Simulation summary

Al$_2$ScLaO$_6$ [R32, #155] was studied in LDA, where its reciprocal of the direction-averaged inverse hole effective mass equals 0.989 m_e.

Within r2SCAN+rVV10, GaBNSb [Pmm2, #25] (with the lattice vectors of AlBNSb) is found to have a density of states within about 0.2 eV of the Fermi energy of 0.328 states/eV per atom and an average Fermi velocity of 6.700 10⁵ m/s.

Within PBE, Rb$_3$BrI$_2$ [P$\bar{3}$m1, #164] (with the lattice vectors of K$_3$BrI$_2$) is found to have an electron effective mass of 0.34 m_e.

Within PET-MAD-S 1.6 (machine-learned potential), YScAl2N4 [Cmmm] is found to have a heat of formation of -1.44 eV/atom.

Cd$_2$SnPb$_2$S$_5$ [R3m, #160] was studied in PBEsol, where its unit-cell parameter a equals 4.014 Å, its c lattice constant equals 48.81 Å, its calculated density equals 6.716 g/cm3 and its ⟨d$_{NN}$⟩ equals 2.792 Å.

Within PBE, Ta$_5$CB$_4$ [R$\bar{3}$m, #166] (3 GPa) is found to have an average volume per atom of 11.7 Å³/atom.

Within GFN1-xTB (tight binding), In3GaP4 [P3m1] (+1% uniaxial strain along [1-100]) is found to have an energy relative to the unstrained structure of 0.618 meV/atom and a stress along the uniaxial loading direction (positive for tension) of 0.776 GPa.

magnesium germanium nitride (MgGeN$_2$) [P3m1, #156] was studied in PW91, where its average volume per atom equals 12.6 Å³/atom.

Within PBE, ScSbTe$_3$ [Immm, #71] is found to have a heat of formation of -0.43 eV/atom.

Ti$_3$Hf$_2$CN$_4$ [C2/m, #12] (under biaxial strain of +3% in the (100) plane) was studied in PET-OMat-S (machine-learned potential), where its average volume per atom equals 11.2 Å³/atom.

Au$_5$HCl$_4$ [I4/mmm, #139] was studied in LDA (remark: doubtful: it relaxed to a cell whose proportions differ from the given one's by over 8%), where its lowest optical phonon frequency at Γ (imaginary shown as negative) equals -423.9 cm⁻¹.

Within LDA, Cd2ZnBr6 [P-3m1] is found to have an average volume per atom of 25.8 Å³/atom.

PbNa [P4/mmm, #123] was studied in PBE, where its density of states within about 0.2 eV of the Fermi energy equals 0.458 states/eV per atom and its average Fermi velocity equals 10.47 10⁵ m/s.

Cs$_2$GeBrI$_5$ [I4mm, #107] (with the lattice vectors of Cs$_2$SnBrI$_5$) was studied in PW91, where its calculated E$_{gap}$ equals 0.00 eV.

Within LDA, beta-titanium is found to have a density of states within about 0.2 eV of the Fermi energy of 2.019 states/eV per atom and an average Fermi velocity of 3.231 10⁵ m/s.

pre-perovskite PTO [I4/m, #87] (under biaxial strain of -0.75% in the (110) plane) was studied in r²SCAN (remark: doubtful: it includes the strain energy of another functional's geometry), where its energy relative to the unstrained structure equals -1.122 meV/atom.

P-AlTi$_3$C was studied in r²SCAN, where its density of states within about 0.2 eV of the Fermi energy equals 0.573 states/eV per atom.

Within PET-OMat-S (machine-learned potential), W$_3$Nb$_2$Ta [C2/m, #12] is found to have a polycrystalline shear wave velocity of 2.120 km/s and a Debye temperature derived from elastic moduli of 275.9 K.

Within PBE+D3(BJ), Bi2Sb4Se2Te7 [Cm] (-1.5% biaxial strain in the (100) plane) is found to have a d$_{max}$ from Sb to its first coordination shell of 3.210 Å and an out-of-plane strain normal to (100) of 0.823 %.

Fe$_2$BiTiO$_6$ [R3, #146] was studied in PBEsol (remark: not the ground state), where its unit-cell parameter a equals 5.292 Å, its c lattice constant equals 14.19 Å, its calculated density equals 6.728 g/cm3, its ⟨d$_{NN}$⟩ equals 1.977 Å and its shortest Fe–X distance (X in the first shell) equals 1.944 Å.

Within rev-vdW-DF2, copper gallium oxide (CuGaO$_2$) [Cmc2$_1$, #36] is found to have a density of states within about 0.2 eV of the Fermi energy of 0.388 states/eV per atom.

AlB2As3 [P-6m2] (at 2 GPa) was studied in revPBE+D3(BJ), where its density of states within about 0.4 eV of the Fermi energy equals 0.258 states/eV per atom.

Within PET-MAD-S 1.6 (machine-learned potential), NiCoSi$_4$ [R$\bar{3}$m, #166] is found to have an average volume per atom of 12.6 Å³/atom.

PbSi$_4$C$_2$Ge$_3$ [R3m, #160] (under biaxial strain of +2.4% in the (0001) plane, other dimensions fixed) was studied in rev-vdW-DF2, where its density of states within about 0.2 eV of the Fermi energy equals 0.202 states/eV per atom, its energy relative to the unstrained structure equals 11.29 meV/atom and its mean biaxial stress (tension positive) equals 4.195 GPa.

Within r2SCAN0, Al$_3$P$_2$Sb [Imm2, #44] is found to have a calculated E$_{gap}$ of 2.34 eV.

beta-niobium oxide phosphate [Pnma, #62] was studied in PBEsol, where its heat of formation equals -2.58 eV/atom.

Al$_4$SbPAs$_2$ [Pm, #6] (+1.5% axial strain along [001] at fixed cross-section) was studied in GFN1-xTB (tight binding) (remark: without LO-TO splitting), where its highest Γ-point phonon frequency equals 400 cm⁻¹.

ZrSrSi$_2$ [Amm2, #38] was studied in PBE, where its electronic density of states at the Fermi level N(E$_F$) equals 0.514 states/eV per atom and its average Fermi velocity equals 3.985 10⁵ m/s.

Au$_2$K$_2$GeSe$_4$ [Fddd, #70] was studied in SevenNet-l3i5+D3(BJ) (machine-learned potential), where its average volume per atom equals 27.7 Å³/atom.

CsAlSeTe [Fmmm] (-1.5% uniaxial strain along [010]) was studied in PET-MAD-S 1.6 (machine-learned potential), where its average volume per atom equals 34.3 Å³/atom.

Within LDA, IrLaSi$_3$ [I4mm, #107] (under biaxial strain of -1% in the (001) plane) is found to have a density of states within about 0.2 eV of the Fermi energy of 0.316 states/eV per atom, an energy relative to the unstrained structure of 2.682 meV/atom and a mean biaxial stress (tension positive) of -2.424 GPa.

Within PBE+D3(BJ), Sn$_4$ZrS$_{10}$ [P$\bar{3}$m1, #164] is found to have a heat of formation of -0.76 eV/atom.